Au2Ni2Pd2InGe (P3m1), at 3 GPa
functional: PBEsol
ΔV/V: -1.907 %

CdSiNSb (No. 156), under an applied pressure of 0.5 GPa
functional: r2SCAN
ΔV/V: -0.698 %

Ga2CuAuO4 (No. 187), under an applied pressure of 3 GPa
functional: PBEsol
ΔV/V: -1.743 %

Cu3PAs (No. 187), under an applied pressure of 8 GPa
functional: PBEsol
ΔV/V: -6.689 %

rutile hafnium dioxide (No. 136), under an applied pressure of 3 GPa
functional: PBE
ΔV/V: -1.377 %

AlB3N2P2 (R3m), at 9 GPa
functional: PBEsol
ΔV/V: -4.107 %

CrCuNI (No. 160), under an applied pressure of 1 GPa
functional: rev-vdW-DF2
remark: not the ground state
ΔV/V: -2.127 %

ScYCe2O6 (No. 156), under an applied pressure of 6 GPa
functional: PBEsol
ΔV/V: -3.999 %